Calculated properties

1. Co3Si(1 0 0) slab (Pmmn), film thickness 4.0 Å: LDA magnetic moment per atom 1.00 μB/atom
2. CoPt2Ni4 (R3m): BEEF-vdW magnetic moment per atom 0.69 μB/atom